Calculated properties

- Ta<sub>2</sub>AlC MAX phase, (11-20)-plane biaxial strain: -3%: HSE06 volume 13.7 Å³ per atom
- MgBi<sub>2</sub>F<sub>12</sub> (space group No. 2): vdW-DF2 volume 14.6 Å³ per atom